According to HISS, tetragonal Sc₅SnBi₄ (I4/m) has a theoretical band gap of 0.00 eV. According to r2SCAN meta-GGA, a trigonal IrRhPd(10-10) slab (P-3m1) (d_slab = 4.7 Å) has a density of states within about 0.2 eV of the Fermi energy of 1.460 states/eV per atom. At the HSE06 hybrid DFT level, a monoclinic Ti₇Mn₂(110) slab (C2/m) (d_slab = 11.5 Å) shows a density of states within about 0.2 eV of the Fermi energy of 0.526 states/eV per atom. According to DFT (PBEsol), Ge4Sn2SeTe5 (Cm) (remark: doubtful: the gap is so narrow that the bands may be inverted) has a CBM effective mass of 0.15 m_e.